clean CoSi2(111) surface with Si–Co–Si trilayer termination, O atom (in C4CoO4; bonded to C; O-C 1.15 Å; one of 6 alike) of reacted Co2(CO)8 (split into 2 × C4CoO4 (on Co and Si)), coverage 0.91 per nm²
functional: RPBE ΔSCF on r²SCAN+rVV10 geometries
remark: not checked against measurements; other products may be lower
ΔEB(O 1s) + Φ(adsorbate-free surface), relative to the average over 6 O bonded to C in gaseous Co2(CO)8: -2.24 eV

monoclinic zirconium(IV) oxide, Ir substitutional on Zr, net spin 1 μB at charge 0 and 0 μB at charge -1
functional: HSE06 + one-dimensional multiphonon theory
remark: other routes probably dominate; such values missed their lab check badly, and real capture can be far faster
electron trapping cross-section at 300 K, direct multiphonon mechanism, trap charge 0 before capture: 3.7e-24 cm²
electron trapping cross-section at 450 K, direct multiphonon mechanism, trap charge 0 before capture: 3.2e-23 cm²
Cn (300 K, direct multiphonon capture, defect charge q = 0 before capture): 2.5e-17 cm³/s
activation energy of the electron capture cross-section near 300 K, charge state 0: 0.11 eV

(OH + H)/Ge(100)-(2×1) (one pair per dimer, all OH on one side of the row), Mo atom (bonded to 2 O and 2 Cl, and to O of the surface) of intact adsorbed MoO2Cl2, coverage 0.78 per nm²
functional: HSE06 ΔSCF on r²SCAN+rVV10 geometries
remark: not checked against measurements; less sure, as electrons probably drifted into a level that the hole pulls down; less sure for a transition metal in a compound
Mo 3d5/2 CLS (reference: Mo bonded to 2 O and 2 Cl in MoO2Cl2 gas): -3.29 eV

monoclinic HfO2 (P21/c), Ti on Hf's site next to interstitial Li, charge -1, spin 1, about C1 symmetry
functional: PBEsol on HSE06 geometries
integrated spin density summed over all Hf sites: 0.25 electrons
integrated spin density summed over all Li sites: 0.05 electrons
integrated spin density summed over all O sites: 0.34 electrons
integrated spin density summed over all Ti sites: 1.37 electrons

a (001) superlattice of perovskite BaTiO3 and BaSnO3, 2 and 2 cation planes in turn, stress-free, space group Amm2, pseudocubic axes a ≤ b
functional: GGA-PBEsol
remark: the same calculation in PBEsol on the r2SCAN+rVV10 structure missed its lab check; its symmetry isn't settled
high-frequency dielectric constant along a: 5.11
high-frequency relative permittivity ε∞ in the b direction: 5.11
cc component of the high-frequency dielectric tensor ε∞: 5.31

beta-gallium sesquioxide (#12), complex of a F substitutional on O and a Mg substitutional on Ga, charge 0, on the O site with 3 Ga at 1.84 to 1.94 Å and the Ga site with 6 O at 1.94 to 2.07 Å
functional: r²SCAN
remark: such values missed their lab check
initial-state O 1s core-level binding energy shift relative to the pristine crystal for an atom 3.1 Å from the defect center (2nd highest value among 3 inequivalent site types at that distance): 0.08 eV
initial-state O 1s core-level binding-energy shift relative to the perfect crystal (single atom 3.1 Å from the defect center, highest value among 3 inequivalent sites at that distance): 0.14 eV
defect-induced change in the 1s binding energy of one oxygen atom 3.7 Å from the center of the defect (initial-state model, relative to the perfect crystal): 0.27 eV
defect-induced change in the 1s binding energy of one oxygen atom 3.8 Å from the center of the defect (initial-state model, relative to the perfect crystal): 0.11 eV
defect-induced change in the 1s binding energy of one oxygen atom 3.9 Å from the center of the defect (initial-state model, relative to the perfect crystal): 0.05 eV

α-cristobalite SiO2(101) surface with 4.9 single silanol groups/nm², reaction Ga-O-H* + ZrCl4 → Ga-O-ZrCl3* + HCl (next cycle's ligand exchange; following O-H* + GaMe3 → O-GaMe2* + CH4 and then O-GaMe2* + H2O → O-GaMe(OH)* + CH4 and then O-GaMe(OH)* + H2O → O-Ga(OH)2* + CH4; the grafted Ga is bonded to one O and one OH of the surface), 1.63 nm² cell
functional: RPBE//r²SCAN+rVV10
remark: r2SCAN+rVV10 missed its lab check on barriers; the starting surface has a lower form
barrier height ΔE‡ referenced to the adsorbed reactant state: 0.87 eV
TS energy relative to isolated reactants: 0.51 eV
backward activation energy from the adsorbed product complex: 0.04 eV
effective barrier with desorption included (largest climb from any state to a later one along the reaction path): 0.87 eV

bare W(100) surface, one impact of a neutral 25 eV He atom, incident along the normal, on a line that passes 1.45 Å from W at the top and 1.35 Å from W 1.5 Å below the top, slab at 0 K, at the moment of the greatest force on the projectile
functional: r²SCAN+rVV10 on r²SCAN geometries
remark: not checked against measurements; one trajectory, not a mean
potential energy V (zero for the slab at rest with the projectile far away): 19.30 eV